Calculated properties

* Y2Sc2BiP (I4mm): r2SCAN T<sub>CW</sub> 277 K, maximum magnon velocity v<sub>max</sub> 44 km s⁻¹
* monoclinic Al<sub>2</sub>Ge<sub>2</sub>O<sub>7</sub>(11-1)/cubic PbS(110) heterojunction: r2SCAN+rVV10 with HSE06 band edges (remark: this method missed its lab check) conduction-band offset (Al<sub>2</sub>Ge<sub>2</sub>O<sub>7</sub> minus PbS) 1.57 eV
* monoclinic S<sub>4</sub>Sn<sub>5</sub>Te (C2/m, #12), negative charge carriers (e⁻): HSE06 with spin–orbit coupling Seebeck coefficient S at T = 600 K and doping concentration 1e+21 cm⁻³ -60 uV/K
* CuHgUI6 (C2): r2SCAN+rVV10 principal EFG component V<sub>zz</sub> at the Hg site -20.5 ×10²¹ V/m², EFG asymmetry parameter η at the Hg site 0.15
* orthorhombic Rh<sub>2</sub>S<sub>3</sub> (rhodium(III) sulfide) (Pbcn, #60), on the r2SCAN structure: G0W0 and the Wannier-Mott model, for the lowest exciton, which may be dark or indirect (remark: with the binding by the Wannier–Mott model) calculated opt. band gap 0.75 eV; vs experimental value: band gap = 0.8 eV (orthorhombic, thermal gap)
* monoclinic Cu<sub>2</sub>S<sub>3</sub>SeSiZn (Cm, #8): r2SCAN √⟨u²⟩ per Cartesian component for Cu at 0 K 0.052 Å, √⟨u²⟩ per Cartesian component for Zn at 0 K 0.048 Å, √⟨u²⟩ per Cartesian component for Si at 0 K 0.047 Å, √⟨u²⟩ per Cartesian component for Se at 0 K 0.041 Å, √⟨u²⟩ per Cartesian component for S at 0 K 0.049 Å
* Pb5I2F8 (R3m), holes: r2SCAN with spin–orbit coupling maximum power factor divided by relaxation time at room temperature with a Seebeck coefficient magnitude of at least 100 μV/K 2.7 ×10¹⁰ W/(m K² s), maximum power factor divided by relaxation time at 600 K with a Seebeck coefficient magnitude of at least 100 μV/K 5.3 ×10¹⁰ W/(m K² s)
* tetragonal Ni<sub>10</sub>Si<sub>2</sub>Y (P4/nmm, #129): r2SCAN with spin–orbit coupling anisotropy constant K -0.20 MJ/m³
* hexagonal AgCoO<sub>2</sub>(0001)/rhombohedral InF<sub>3</sub>(01-12) junction: r2SCAN+rVV10 dipole-induced potential shift at the interface -1.54 eV
* rhombohedral CoO<sub>12</sub>Rb<sub>2</sub>Te<sub>3</sub> (R-3m, #166): r2SCAN d<sub>NN</sub>(Co–O) 1.86 Å, d<sub>NN</sub>(Te–O) 1.88 Å, d<sub>NN</sub>(Rb–O) 3.00 Å
* monoclinic AgPSe<sub>3</sub> (C2/m, #12): HSE06 with spin–orbit coupling S (undoped, 900 K) -29 uV/K
* rhombohedral AlF<sub>6</sub>Fe (R-3, #148): r2SCAN with spin–orbit coupling orbital moment per Fe atom (M ∥ c) 0.010 μB, Fe orbital moment for magnetization along the a axis 0.011 μB